Simulation summary

With r²SCAN on rescaled RPBE geometries, we obtain for P trapped at a vacancy in Co (space group P63/mmc) (ferromagnetic, vacancies in equilibrium, under 1 bar each of PH3 and H2, if no compound forms) (remark: not checked against measurements; this functional tends to overestimate metals' moments; beyond the dilute limit, so only a formal value) a log10 of the solubility in P atoms per host atom (100 °C) of 9.2, a log10 of the solubility in P atoms per host atom (400 °C) of 5.8 and a log10 of the solubility in P atoms per host atom (800 °C) of 4.4.